Simulation summary

Within r²SCAN+SOC, the (001) face of SrPtIn in P213, no. 198 (thickness t = 3.5 Å) is found to have a workfunction of 3.6 eV.
Within PBEsol, the (110) face of Sc4PdAg3 in P4/mmm, no. 123 (thickness t = 9.4 Å) (remark: doubtful: the k-mesh, or the interpolation on it, may be too coarse) is found to have a density of states within about 0.2 eV of the Fermi energy of 0.942 states/eV per atom.
Within rev-vdW-DF2, neutral Vac_Ca in CaMg2Rh in Cmcm, no. 63 (32 atoms per supercell) is found to have a density of states within about 0.4 eV of the Fermi energy of 0.477 states/eV per atom.
Within r²SCAN+D3(BJ)-ATM+SOC, a 2D slab of Sn3S5Se in P31m, no. 157 (2L) is found to have a computed min. direct gap of 1.832 eV.